monoclinic HfO2, pair made of lutetium on the hafnium site and titanium on the hafnium site (Lu(Hf)–Ti(Hf)), charge 0, spin 1/2, about C1 symmetry, nucleus: O with 3 Hf at 2.04 to 2.15 Å, 2.74 Å from the atom with the most spin by HSE06 -> isotropic ¹⁷O hyperfine coupling a -6.21 MHz, axial ¹⁷O hyperfine coupling b (A∥ = a + 2b) -6.29 MHz, quadrupole coupling eQVzz/h of ¹⁷O 0.78 MHz, field-gradient asymmetry η 0.52, net spin on the atom (in its Voronoi cell) 0.035 electrons, net s spin on the atom (in its PAW sphere) 0.001 electrons
Si2Cl6(a) → SiCl2SiCl3(a) + Cl(a) on the Si-terminated (110) face of Mo5Si3 by harmonic transition-state theory on RPBE//rev-vdW-DF2 (remark: the reactant is unbound in this method, so this means little) -> log10 of the forward rate constant in s⁻¹ (200 °C) 4.1, log10 of the forward rate constant in s⁻¹ (300 °C) 5.5, log10 of the forward rate constant in s⁻¹ (400 °C) 6.4
In2O3 in the amorphous phase, O atom (bonded to 4 In; 2.56 Å from the defect) at interstitial H (charge -1; as H on metal; nearest metals In at 2.0 Å, In at 2.1 Å, In at 2.4 Å, In at 2.8 Å and In at 3.3 Å) by LAK on r²SCAN geometries (remark: such values missed their lab check; a learned potential made the glass; usually not the lowest form at this charge) -> quadrupole coupling C_Q of ¹⁷O 2.07 MHz
nitrided SiO2 on 4H-SiC(11-20), N atom (bonded to 1 H at 1.03 Å and 3 Si at 1.84 to 1.90 Å; bonded to the added H; 0.8 Å into the 4H-SiC from the interface) at interstitial H (charge +1; 0.1 Å into the amorphous SiO2 from the interface) in a stack by PBEsol ΔSCF on HSE06 geometries (remark: atoms' shifts narrowly missed their lab check; one small model of the interface) -> core-level N 1s binding-energy shift (relative to the same atom without the defect) 2.64 eV, initial-state part of the N 1s shift (relative to the same atom without the defect) 2.45 eV, final-state (screening) part of the N 1s shift (relative to the same atom without the defect) 0.19 eV
atomic C adsorbed on Ru/Si-terminated CsCl-type RuSi(110) precovered with 14.4 Si per nm², 0.97 nm² cell by rev-vdW-DF2 (remark: the surface itself rearranges) -> net Bader charge on the adsorbate -2.58 e, work function change on adsorption 0.04 eV, highest harmonic wavenumber of the adsorbate 796 cm-1
bare La2O3(0001) in its hexagonal polymorph, ordered monolayer of the thiol C10H5F17S (R-SH → RS* + H*, R = 1H,1H,2H,2H-perfluorodecyl, H* on a surface anion) by BEEF-vdW on rev-vdW-DF2 geometries (remark: not checked against measurements; a small difference, which magnifies errors; at one density or more, includes a rearrangement of the surface) -> reaction energy per added molecule (on going from 2.49 to 2.99 per nm², negative if favourable) -1.1 eV, reaction energy per added molecule (on going from 2.99 to 3.74 per nm², negative if favourable) -2.6 eV
zinc-blende ZnS(110) with one H2S per top-layer Zn, one third dissociated to SH + H, surface Zn atom (bonded to 3 S, and to S of the adsorbate; 2.1 Å below the adsorbate-free surface's top heavy atom) beside reacted EtSH (bonded to the surface, from which H2S came loose), coverage 0.82 per nm² by HSE06 ΔSCF on r²SCAN+rVV10 geometries (remark: its lab check passed, but had no case like this; the surface is metastable, as it has a lower form; its calibration, in a metal, may not carry over; other products may be lower) -> core-level Zn 2p3/2 binding energy (from the vacuum level of the adsorbate-free surface, calibrated to one measured line) 1026.57 eV
alpha-quartz GeO2, pair made of nitrogen on the oxygen site and an interstitial hydrogen atom (N(O)–H(i)), charge 0, atom: N with 1 H at 1.02 Å and 2 Ge at 1.81 Å, part of the defect by PBEsol ΔSCF on r²SCAN geometries (remark: such values missed their lab check) -> core-level N 1s binding-energy shift (relative to N on O's site at charge -1) 2.52 eV
SiCl4 adsorbate on the Si-terminated (011) surface of IrSi (axis setting b < a < c) precovered with 19.1 Ir atoms per nm², 1.57 nm² cell by r²SCAN+rVV10//rev-vdW-DF2 (remark: the same calculation in rev-vdW-DF2 missed its lab check on clean surfaces; the surface itself rearranges) -> adsorption energy (negative if bound) -0.82 eV
lone Mo adatom on the In-alloyed Al(111) surface, with In in 25% of top-layer sites by r²SCAN+rVV10 (remark: this method missed its lab check on metal adatoms; the adatom is metastable, as it's lower once it enters or rearranges the surface; functionals disagree on its spin; the added element's arrangement is assumed) -> adsorption energy from the free atom (negative if bound) -3.509 eV
fluorinated rutile SnO2(110) (9.3 F/nm²), reaction Sn(NMe2)* + 3 F* → Sn vacancy + SnF3(NMe2)(g) at a top Sn atom (originally bonded to 5 O and 1 F), 1.29 nm² cell by RPBE//r²SCAN+rVV10 (remark: not checked against measurements; a ligand is more a radical than an anion; electrons also move or pair; its electronic state is in doubt; sensitive to the slab's thickness) -> desorption energy of the etch product 2.98 eV
(101)-oriented α-cristobalite SiO2 with a single-silanol surface concentration of 4.9 × 10¹⁴ cm⁻², O atom (in a molecule with no bond to the surface; bonded to C and Sb; accepting an H bond from O; one of 3 alike) of intact adsorbed Sb(OEt)3, coverage 0.61 per nm² by r²SCAN ΔSCF on r²SCAN+rVV10 geometries (remark: not checked against measurements; less sure, as electrons probably drifted into a level that the hole pulls down) -> core-level O 1s binding-energy shift (relative to O bonded to C and Sb in gaseous Sb(OEt)3) 0.14 eV, final-state (screening) part of the O 1s shift (relative to O bonded to C and Sb in gaseous Sb(OEt)3) -0.70 eV
Al(CH3)3 adsorbed on Al/Rh-terminated RhAl(110) precovered with 3.0 CH2CHCH2 per nm², 1.01 nm² cell by RPBE//rev-vdW-DF2 (remark: the same calculation in rev-vdW-DF2 missed its lab check on clean surfaces) -> adsorption energy (negative if bound) 0.47 eV, change in adsorption energy from the clean surface (positive if weaker) 0.89 eV
reaction Al(CH3CH(CH2)CH3)F2* → AlF2* + CH3CH(CH2)CH3* on Al-terminated D023-ZrAl3(110) by harmonic transition-state theory on rev-vdW-DF2 (remark: this method missed its lab check on barriers) -> log10 of the forward rate constant in s⁻¹ (200 °C) 6.7, log10 of the forward rate constant in s⁻¹ (300 °C) 7.8, log10 of the forward rate constant in s⁻¹ (400 °C) 8.6, log10 of the backward rate constant in s⁻¹ (300 °C, per site at unit coverages) 10.9, log10 of the reaction probability per collision from the gas (300 °C) 0.0
a-In-Ga-Zn-O (In:Ga:Zn = 5:1:3) containing an H_i defect, charge +1, as a hydroxyl whose O is bonded to Ga at 1.97 Å, In at 2.16 Å, Zn at 2.35 Å, with the next O 1.68 Å from H by r²SCAN (remark: a learned potential made the glass; this method's wavenumbers just missed their lab check) -> harmonic O-H stretch wavenumber 3181 cm-1, O-H bond length 0.994 Å, Bader charge of H 0.62 e
MgO, nitrogen on the oxygen site (N(O)), charge +4, Cs symmetry, local vibrational mode: the 4th highest of 4, mainly a stretch of Mg-N by r²SCAN (remark: may lie within the host's longitudinal optical band) -> share of the mode's kinetic energy (on a Mg 1.96 Å from the defect's N) 0.27, share of the mode's kinetic energy (on the defect's N) 0.25, share of the mode's kinetic energy (on a nearby O, the highest in share of 3 such) 0.12, share of the mode's kinetic energy (on a nearby O, the 2nd highest in share of 3 such) 0.10, share of the mode's kinetic energy (on a nearby O, the 3rd highest in share of 3 such) 0.03, angle of the motion from a ⟨111⟩ direction (for the defect's N) 2 degrees
a free-standing (101) film of 6 cation layers cut from tetragonal (P42/nmc) Hf0.5Zr0.5O2, indexed on a 3.6 × 3.6 × 5.2 Å cell, Hf and Zr in alternate planes, bare, doped with 2 Ga for Hf and 1 O vacancy per 45 Å² cell, dopants in the second cation layer by LDA on r²SCAN+rVV10 geometries (remark: not checked against measurements; the doped film is only metastable) -> solution energy (taking up β-Ga2O3 and giving off monoclinic HfO2) 0.565 eV per Ga, change on doping in the vacuum-level step (face near the dopants minus far face) -0.75 eV
alpha-Al2O3, pair made of zirconium on the aluminum site and an interstitial hydrogen atom (Zr(Al)–H(i)), charge -2, spin 1, about C3 symmetry, nucleus: Al with 6 O at 1.84 to 1.98 Å, 4.77 Å from the atom with the most spin, mean of 3 alike by DD-PBE0 on HSE06 geometries (remark: the isotropic part lacks core polarization) -> isotropic ²⁷Al hyperfine coupling a 4.16 MHz, axial ²⁷Al hyperfine coupling b (A∥ = a + 2b) 0.27 MHz
m-ZrO2, pair made of chlorine on the oxygen site and scandium on the zirconium site (Cl(O)–Sc(Zr)), in its lowest form at each charge by HSE06 (remark: the supercell may bias an open shell's anisotropy; unreliable, as a carrier is only weakly bound; it may have changed its form; not checked against measurements) -> change in formation energy at -2% biaxial strain in the (001) plane (charge -1, Fermi level at the valence band top) 445 meV
wurtzite GaN [P63mc], Mn on Ga's site next to a vacancy of N, charge +1, spin 2, about Cs symmetry, nucleus: Mn with 3 N at 1.92 to 1.93 Å, part of the defect and with the most spin by r²SCAN on HSE06 geometries (remark: not checked against measurements; the sign means little, as η is near 1) -> quadrupole coupling eQVzz/h of ⁵⁵Mn -67.9 MHz
AbC BaC-stacked antiparallel heterobilayer of CdCl2 on SnSe2, sites lettered from the bottom, anions in capitals, strained to a common lattice by rev-vdW-DF2 with spin-orbit coupling (remark: not checked against measurements) -> valence band maximum relative to the vacuum above (at Γ) -6.026 eV, share of the valence band maximum on layer 1 from the bottom 100 %, share of the valence band maximum on layer 2 from the bottom 0.00 %, conduction band minimum relative to the vacuum above (at M) -5.392 eV, share of the conduction band minimum on layer 1 from the bottom 99 %, share of the conduction band minimum on layer 2 from the bottom 1 %
Al3Os2 [I4/mmm] by PBEsol on rescaled r²SCAN geometries (remark: not checked against measurements) -> bulk ballistic conductance per area at 300 K (along [1-10]) 0.579 ×10¹⁵ S/m²
a-InGaZnO (In:Ga:Zn = 10:1:1), In atom (bonded to 6 O; 2.80 Å from the defect) at an O vacancy with one H 3.1 Å away (charge -1; as H on metal; the missing O was bonded to 4 In; the metals nearest to the vacant site are In at 1.7 Å, In at 1.9 Å, In at 2.2 Å, In at 3.1 Å and In at 3.7 Å) by r²SCAN (remark: not checked against measurements; a learned potential made the glass; it may ionize in a larger cell; metals trap two of the electrons, and in HSE06 such forms are almost never as stable as charge +1; without the cell's charged background, about 0.2 eV higher per unit of positive charge; with the core hole its sign may differ) -> initial-state In 1s binding-energy shift (relative to its element's mean in the defect-free film) -0.14 eV, initial-state In 1s binding-energy shift (relative to the same atom without the defect) 0.23 eV
the reaction Ru(C2H5)Cp(CO)2* → Ru(C2H5)Cp(CO)* + CO* on Ru(10-15) precovered with 4.1 C2H5 per nm², 1.69 nm² cell by harmonic transition-state theory on rev-vdW-DF2 (remark: this method missed its lab check on clean surfaces' barriers; may be too fast, as any rise to the separated fragments isn't counted) -> log10 of the forward rate constant in s⁻¹ (200 °C) 10.6, log10 of the forward rate constant in s⁻¹ (300 °C) 11.0, log10 of the forward rate constant in s⁻¹ (400 °C) 11.4
added yttrium atom in amorphous SiO2 with OH/Si = 1/6, charge +2, Fermi level at mid-gap, mean over cells' lowest sites by HSE06 on r²SCAN geometries (remark: not checked against measurements; the glass is a bond-switching model) -> solution energy (against a free Y atom) -5.19 eV
amorphous In-Ga oxide (In:Ga = 1:5), O atom (neighbours Ga at 1.85 Å (which has 4 O), Ga at 1.88 Å (4 O), Ga at 1.97 Å (4 O); 2.48 Å from the defect) at an O vacancy (charge +2; the missing O was bonded to 4 Ga; nearest metals Ga at 2.1 Å, Ga at 2.3 Å, Ga at 2.4 Å, Ga at 2.7 Å and Ga at 3.1 Å) by LAK ΔSCF on r²SCAN geometries (remark: not checked against measurements; a learned potential made the glass; includes a lasting rearrangement of the glass; without the cell's charged background, about 0.2 eV higher per unit of positive charge) -> core-level O 1s binding-energy shift (relative to its element's mean in the defect-free film) 0.82 eV
B at the (210)[001] Σ5 STGB of bcc W, substituting for W, 1.11 solute atoms per nm² by LAK + Landauer transport (remark: the same calculation in r2SCAN missed its lab check on pure metals' clean boundaries; the solute changed the boundary's structure; the functionals differ widely on the added resistance; may not be converged) -> specific resistance added to the clean boundary's 0.080 fΩ m², specific resistance 1.67 fΩ m², mean electron reflection probability 55.6 %, Landauer conductance per area 0.3320 ×10¹⁵ S/m²
amorphous Ga-Zn oxide (Ga:Zn = 1:1), Zn atom (bonded to 4 O; 3.97 Å from the defect) at interstitial H (charge +1; as a hydroxyl; nearest metals Ga at 2.4 Å, Zn at 2.6 Å, Ga at 3.2 Å, Zn at 3.4 Å and Zn at 3.6 Å) by r²SCAN (remark: not checked against measurements; a learned potential made the glass; includes a lasting rearrangement of the glass; without the cell's charged background, about 0.2 eV higher per unit of positive charge; with the core hole its sign may differ) -> initial-state Zn 1s binding-energy shift (relative to its element's mean in the defect-free film) -0.43 eV, initial-state Zn 1s binding-energy shift (relative to the same atom without the defect) -0.24 eV
reaction Al(N(CH3)2)(acac)* → Al(N(CH3)2)* + acac* on Al/Cu-terminated η2-CuAl(001) (axes b < c < a), acac: acetylacetonate by r²SCAN+rVV10//rev-vdW-DF2 (remark: the same calculation in rev-vdW-DF2 missed its lab check) -> activation barrier from the adsorbed reactant 2.11 eV
Ag at the Σ5 (001) twist grain boundary in fcc Ir, substituting for Ir, 2.71 solute atoms per nm² by PBEsol with spin–orbit coupling + Landauer transport (remark: the same calculation in r2SCAN missed its lab check on pure metals' clean boundaries; may not be converged) -> specific resistance added to the clean boundary's 0.144 fΩ m², specific resistance 0.755 fΩ m², mean electron reflection probability 59.2 %, Landauer conductance per area 0.7841 ×10¹⁵ S/m²
the gas-phase dissociative ionization e⁻ + Ge(vinyl)3 → Ge(vinyl)2⁺ + C2H3 + 2 e⁻ by CCSD(T)//ωB97X-D3(BJ) (remark: not checked against measurements) -> thermochemical threshold energy at 0 K 10.29 eV
a-InGaZnO (In:Ga:Zn = 3:1:1), In atom (bonded to 6 O; 3.71 Å from the defect) (the lower in shift of 2 such) at an O vacancy holding one H (charge -1; as H on metal; the missing O was bonded to 2 In, 1 Ga and 1 Zn; nearest metals Zn at 2.0 Å, Ga at 2.1 Å, In at 2.3 Å, In at 2.5 Å and In at 3.2 Å) by r²SCAN (remark: not checked against measurements; a learned potential made the glass; it may ionize in a larger cell; metals trap two of the electrons, and in HSE06 such forms are almost never as stable as charge +1; without the cell's charged background, about 0.2 eV higher per unit of positive charge; with the core hole its sign may differ) -> initial-state In 1s binding-energy shift (relative to its element's mean in the defect-free film) -0.32 eV, initial-state In 1s binding-energy shift (relative to the same atom without the defect) -0.10 eV